First-principles data

[HSE06-D3(BJ) on r2SCAN+rVV10 geometries] one N₂ molecule on free-standing monolayer 1H-WS₂ with a through-sheet S divacancy formed by the nearest top and bottom S vacancies, chemisorbed in dissociated form (remark: one such state, which may not be the lowest): theoretical gap between the filled and empty levels at Γ (in a periodic sheet of 79 atoms) = 2.11 eV
[HSE] zinc-blende GaP in F-43m, Ir on Ga's site, net spin 0 μB at charge +2 and 1 μB at charge +1 (remark: such values missed their lab check): emission width at 0 K (electron capture at charge +2) = 0.16 eV
[r2SCAN on HSE06 geometries] rutile SnO₂, Nb on the Sn site next to Zn on the Sn site, charge +1, spin 1, about C1 symmetry, nucleus: Sn with 6 O at 2.02 to 2.20 Å, 4.93 Å from the atom with the most spin: net spin on the atom (in its Voronoi cell) = -0.007 electrons
[G0W0@ωB97X-D3(BJ)//ωB97X-D3(BJ)] gaseous Si(CH2Ph)(OMe)3, name: (benzyl)trimethoxysilane (remark: not checked against measurements): binding energy of occupied level 21 (counted from the highest, with levels of like energy grouped) = 22.0 eV, binding energy of occupied level 22 (counted from the highest, with levels of like energy grouped) = 22.5 eV, binding energy of occupied level 23 (counted from the highest, with levels of like energy grouped) = 23.4 eV, binding energy of occupied level 24 (counted from the highest, with levels of like energy grouped) = 24.1 eV, binding energy of occupied level 25 (counted from the highest, with levels of like energy grouped) = 26.4 eV, binding energy of occupied level 26 (counted from the highest, with levels of like energy grouped) = 30.8 eV